First-principles data

formula  symmetry  method  min. optical phonon freq. at Γ (imag. as negative) [1/cm]
Hf2RuAl3  P6_3/mmc, No. 194  PET-OMat-S (machine-learned potential)  77.71